Calculated properties

diamond cubic elemental silicon in Fd-3m, #227; r2SCAN; bulk modulus 98 GPa; vs experiment: bulk modulus 97.8 GPa
Fe in Fm-3m; PBEsol (remark: doubtful); lattice constant a 3.403 Å; density 9.409 g/cm³; mean distance to the nearest neighbour 2.407 Å; shortest distance between two atoms 2.407 Å; vs experiment: a = 3.59 Å (fcc, metastable fcc phase); Fe (phase not stated): density 7900 kg/m³ (100 K)
cubic Co (cobalt metal) in Fm-3m, #225, (0 0 1) surface plane, 7.0 Å film; PW91; computed band gap 0.00 eV; vs experiment: bulk Co (A1, Fm-3m): band gap 0 eV (metallic, no gap)
Mg7S6Se in Imm2; PBEsol0; computed widest gap near the Fermi level 4.529 eV; computed gap between filled and empty levels 4.529 eV
tetragonal Sr2CuO2I2 in I4/mmm, #139; PBE+D3(BJ) (remark: doubtful); density of states within about 0.2 eV of the Fermi level 0.150 states/eV per atom
rhombohedral Zn2SeTe in R3m, #160; HSE06@PBE; computed smallest direct gap 1.400 eV; vs experiment: ZnSe0.5Te0.5 (alloy, F-43m): band gap 2.12 eV
trigonal AgGaO2 (silver gallate) in P3m1, #156, (11-20) surface plane, 8.0 Å film; MACE-MPA-0 (machine-learned potential) (remark: doubtful: the cells may differ in a second way, such as a distortion that only some of them made, so their differences needn't come from the stated change); surface energy -0.22 J/m2
Mg7Li in P-6m2, Pb substituting for Mg (site 2 of 3), 1 in 21; r²SCAN+rVV10; density of states within about 0.4 eV of the Fermi level 0.336 states/eV per atom
hcp metallic silver, (0001) surface plane, 4.8 Å film; EAM (force field); surface energy 0.61 J/m2; vs experiment: Ag (Fm-3m): mean surface energy 1.14 J/m²
LiAlPI in R3m; LDA; volume 24.7 Å³/atom
tetragonal CaGaN in P4/nmm, #129, (1 0 0) surface plane, 3.5 Å film; PET-MAD-S 1.6 (machine-learned potential); surface energy 0.99 J/m2
GeSi4 in Cm, Mg substituting for Si (site 1 of 8), 1 in 24; PW91 (remark: doubtful: the moment doesn't fit the electron count, so bands are partly filled on this k-mesh); net spin moment of the cell 0.873 μB; largest spin moment on one atom 0.055 μB
hexagonal CsYO2 in P63/mmc, #194, neutral Li at an interstitial site (Li_i), 32-atom cell, from the pure elements; MACE-MPA-0 (machine-learned potential); formation energy 0.42 eV
PdAuSn8, (010) film, about 12 Å thick (on the ordered crystal's own axes), with Ge for the outermost Sn; rev-vdW-DF2; work function 4.44 eV
monoclinic Cd2SSe in Pm, #6, Bi atom occupying a Se lattice site (Bi_Se) (site 2 of 4), 1 in 8; PBE+D3 (remark: doubtful); net spin moment of the cell 0.073 μB; largest spin moment on one atom 0.035 μB
trigonal EuCd2As2 in P-3m1, #164, Y atom occupying a Eu lattice site (Y_Eu), 1 in 6; r2SCAN; density of states within about 0.4 eV of the Fermi level 0.338 states/eV per atom; spin polarisation near the Fermi level 58.11 %; net spin moment of the cell 35.57 μB; largest spin moment on one atom 6.855 μB